Calculated properties

With hybrid DFT (HSE06), we obtain for an adatom of Ag on free-standing monolayer phosphorene (remark: depends on the cell's size; such values missed their lab check) a transition level above valence band (0/-1) of 1.82 eV, a transition level below conduction band (0/-1) of -0.22 eV and a transition level relative to the vacuum level (0/-1) of -3.64 eV.
With harmonic transition-state theory on r²SCAN+rVV10//rev-vdW-DF2, we obtain for the surface reaction Zn(C$_2$H$_5$)_ad → Zn_ad + C$_2$H$_5$_ad on Mo(110) (remark: the same calculation in rev-vdW-DF2 missed its lab check on barriers) a log10 of the forward rate constant in s⁻¹ (200 °C) of 10.8, a log10 of the forward rate constant in s⁻¹ (300 °C) of 11.0, a log10 of the forward rate constant in s⁻¹ (400 °C) of 11.1 and a log10 of the backward rate constant in s⁻¹ (300 °C, per site at unit coverages) of 4.9.
Calculations on manganese at the magnesium position (Mn$_{Mg}$) in MgO (charge +2, 3 unpaired electrons) with DFT (PBEsol) yield a distance from Mn to O (the 6 nearest O) of 1.94 Å and a stretching force constant between Mn and O (the 6 nearest O) of 4.3 eV/Å².
With hybrid DFT (HSE06), we obtain for Be and Ti co-doped wurtzite AlN (16.7% and 16.7% of cation sites, respectively) (stress-free, one quasi-random Al32Be8Ti8N48 cell, single domain) (remark: not checked against measurements) an elastic constant C11 of 352 GPa, an elastic constant C12 of 140 GPa, an elastic constant C13 of 125 GPa, an elastic constant C33 of 264 GPa and an elastic constant C44 of 114 GPa.
Calculations on interstitial H in a heterostructure of amorphous HfO$_2$ between TaN(001) electrodes (3.2 Å inside the electrode from interface 1, 8.0×10¹³ per cm²) with hybrid DFT (HSE06) (remark: one site in one model; includes a wider rearrangement of the stack; only its sign was checked against measurements) yield a shift of the electron barrier (positive if the effective work function rises) of -0.03 eV.
Calculations on the solution-phase reaction HF + SiH(SiH$_3$)$_2$(SiH$_2$OH) → SiH$_2$F(OH) + SiH$_2$(SiH$_3$)$_2$ (solvent: water) (undissociated molecules at 1 mol/L in pure water, no explicit solvent) with PBE0-D3(BJ)/SMD//B3LYP-D4 (remark: checked against only a few measurements; the continuum hydrates HF too weakly) yield a Gibbs energy of reaction at 25 °C of -119.9 kJ/mol.
Calculations on [Te(OH)$_3$(H$_2$O)$_2$]⁺ dissolved in water (square pyramidal, singlet) with ωB97M-V/SMD//B3LYP-D4 with 12 explicit outer waters yield a mean total intrinsic atomic orbital charge on the outer waters of 0.28 e.
With DFT (PBEsol), we obtain for Ti replacing Ni at the (110) twin boundary in NiSi with the MnP structure (one solute atom per 0.68 nm²) (remark: not checked against measurements; the fracture surfaces are metastable) a Rice-Wang change in the work of separation per solute atom (negative if embrittling) (solute at its most stable site on either fracture surface) of -0.69 eV.
With HSE06 on r²SCAN geometries, we obtain for a Zn atom (bonded to 4 O at 1.91 to 2.02 Å) (the higher in coupling of 2 such) in amorphous InGaZnO_x (In/Ga/Zn molar ratio 1/3/6) (defect-free, quenched sample 1) (remark: such values missed their lab check; a learned potential made the glass; the sign means little, as η is near 1) a quadrupole coupling C_Q of ⁶⁷Zn of 17.1 MHz.
Calculations on an O atom (bonded to 2 Ga and 2 Zn at 1.85 to 2.13 Å) in low-density amorphous InGaZnO$_4$ (5.24 g/cm³) (defect-free, quenched sample 4) with HSE06 on r²SCAN geometries (remark: such values missed their lab check; a learned potential made the glass) yield a quadrupole coupling C_Q of ¹⁷O of 3.33 MHz.
With DFT (r2SCAN), we obtain for the Na interstitial at an extrinsic (111) SF in SiC (#216) (charge +1) (remark: not checked against measurements) a segregation energy (on the lowest site in or beside the fault, negative if bound, from the side of the polar fault on which the guest's energy is lower) of -1.291 eV.
With PW6B95-D3(BJ)//ωB97X-D3(BJ), we obtain for the gas-phase reaction HfCpCl3 + Si(OH)2(OSiH3)2 → Hf(OSi(OH)(OSiH3)2)Cl3 + CpH (second reactant: a molecular model of a geminal silanol; surface modeled: silica) (remark: not checked against measurements; the new group bends back onto the metal, which a surface may not allow) a reaction enthalpy at 298 K of 6.0 kJ/mol.
With HSE06 ΔSCF on r²SCAN+rVV10 geometries, we obtain for a C atom (in a molecule with no bond to the surface; bonded to 3 H and N; one of 6 alike) of intact adsorbed SiH(NMe2)3 on α-cristobalite SiO$_2$(101) with 4.9 Q³ silanols/nm² (coverage 0.61 per nm²) (remark: not checked against measurements) a core-level C 1s binding-energy shift (relative to C bonded to 3 H and N in gaseous SiH(NMe2)3) of -0.26 eV.
Calculations on Cu(iPr-amd) adsorbed on Cu(111) (iPr-amd: N,N'-diisopropylacetamidinate) with rev-vdW-DF2 yield a shortest bond from adsorbate Cu to surface Cu of 2.35 Å, a shortest bond from adsorbate N to surface Cu of 2.02 Å, a longest C-C bond length within the adsorbate of 1.53 Å, a longest C-N bond length within the adsorbate of 1.48 Å and a Cu-N bond length within the adsorbate of 1.89 Å.
Calculations on chd adsorbed on Si-terminated Mo3Si(110) (chd: 1,3-cyclohexadiene) with rev-vdW-DF2 (remark: this method missed its lab check) yield an adsorption energy (negative if bound) of -1.43 eV and a formation energy (against CH4(g) and H2(g)) of 5.12 eV.
Calculations on the reaction NH3(g) → NH2* + H* (dissociative adsorption) at neighbouring atoms of two dimers in one row (bare Si and bare Si) on otherwise H-passivated Si(001)-2×1 surface (2.36 nm² cell) with r²SCAN+rVV10 (remark: not checked against measurements) yield an adsorption energy before reaction (negative if bound) of -1.33 eV and a reaction energy (from the separated reactants to the product) of -2.51 eV.
With r²SCAN on HSE06 geometries, we obtain for fluorine at the oxygen position paired with hydrogen in an interstitial position (F$_{O}$–H$_{i}$) in monoclinic HfO$_2$ (#14) (charge -1, spin 1/2, on the O site with 3 Hf at a mean 2.08 Å, about C1 symmetry, nucleus: O with 4 Hf at 2.12 to 2.28 Å, 2.12 Å from the atom with the most spin) (remark: this charge is never the stable one; in a test radical the isotropic part was over 25% off the all-electron value) an isotropic ¹⁷O hyperfine coupling a of -9.77 MHz and an axial ¹⁷O hyperfine coupling b (A∥ = a + 2b) of -5.68 MHz.
With ωB97M-V/SMD//B3LYP-D4, we obtain for the aqueous oxidation of the Si-C bond of Si(OH)3-CH3 (a cluster model of a low-k organosilicate) by HO2⁻ (3 further explicit waters, etchant at 1 mol/L, multistep oxidation) (remark: this method missed its lab check; the change with temperature is unreliable; probably too high, as this functional overestimates saddles with a long O-O bond) a Gibbs energy barrier at 80 °C (largest rise from the reactants or any minimum reached first) of 130.5 kJ/mol and a log10 of the Eyring rate per bond in s⁻¹ (80 °C, 1 mol/L of etchant) of -6.4.
With r²SCAN+rVV10, we obtain for a free-standing (101) film of 8 cation layers cut from polar orthorhombic (Pca21) ZrO2 (polar axis c, at -1.5% biaxial strain, with 1 × (OH⁻ added on the positive face and H⁺ added on the negative face) per 36 Å² cell) (remark: not checked against measurements) a surface energy (mean of both faces, relative to the equally strained crystal and free H2O at 0 K) of 1.3 J/m2, an energy relative to the bulk monoclinic (P21/c) phase without strain and free H2O at 0 K of 431.8 meV per cation and an energy of the equally strained crystal that it was cut from relative to the bulk monoclinic (P21/c) phase without strain of 53.3 meV per cation.
With LAK on r²SCAN geometries, we obtain for an O atom (bonded to 4 In; 3.24 Å from the defect) at an O vacancy holding two H (charge +2; as one H on metal and a hydroxyl; the missing O was bonded to 4 In; nearest metals In at 2.1 Å, In at 2.2 Å, In at 2.3 Å, In at 2.7 Å and In at 3.6 Å) in amorphous InGaZnO_x (In/Ga/Zn molar ratio 4/1/1) (remark: such values missed their lab check; a learned potential made the glass; includes a lasting rearrangement of the glass) a quadrupole coupling C_Q of ¹⁷O of 2.53 MHz.
Calculations on SiH$_3$SiH$_2$(ads) on Si-terminated TiSi$_2$(111), C54 phase with rev-vdW-DF2 yield a net Bader charge on the adsorbate of -0.09 e, a work function change on adsorption (one adsorbate per 1.36 nm²) of -0.20 eV and a highest harmonic wavenumber of the adsorbate of 2160 cm-1.
With transition-state theory on optB88-vdW//r²SCAN+rVV10, we obtain for the reaction C5H7O2* + H* → Hacac at a full inhibitor layer of acetylacetone (enol) (bound by Hacac + OH* → C5H7O2* + H2O; 2.0 per nm²) on amorphous TiO$_2$ with 4.1×10¹⁴ OH/cm² (1.46 nm² cell) (remark: r2SCAN+rVV10 missed its lab check on layers' densities and losses; a higher saddle may lie on the way; one patch of a glass that a learned potential made) a Arrhenius activation energy of the forward reaction (250 °C) of 0.24 eV, a log10 of the rate constant of the forward reaction in s⁻¹ (250 °C) of 10.7 and a log10 of the reverse rate constant in s⁻¹ (250 °C) of 12.2.
With harmonic transition-state theory on rev-vdW-DF2, we obtain for the elementary step Ru(CH$_2$CHCH$_2$)$_2$* + O* → Ru(CH$_2$CHCH$_2$)(CH$_2$CCH$_2$)* + OH* on Ru(0001) (remark: this method missed its lab check on barriers; the barrier may be far too high, as the path may not begin at the reactant's lowest pose) a log10 of the forward rate constant in s⁻¹ (200 °C, per site at unit coverages) of -5.5, a log10 of the forward rate constant in s⁻¹ (300 °C, per site at unit coverages) of -2.1, a log10 of the forward rate constant in s⁻¹ (400 °C, per site at unit coverages) of 0.2 and a log10 of the backward rate constant in s⁻¹ (300 °C, per site at unit coverages) of 0.1.
Calculations on the reaction Al(CH3)Cl* → AlCl* + CH3* on Ni(111) with optB88-vdW//rev-vdW-DF2 (remark: this method puts whole depositions too far uphill) yield a reaction energy (each species adsorbed separately) of -0.05 eV.